dolomite (calcium magnesium dicarbonate) by r2SCAN => phonon thermal conductivity κph in the direction where it is highest, from the Boltzmann equation with r2SCAN at 300 K 7.64 W/(m K)
NdBiO₂Cl₂ (P4mm, tetragonal) by r2SCAN => phonon thermal conductivity κph in the direction where it is highest, from the Boltzmann equation with r2SCAN at 300 K 4.53 W/(m K)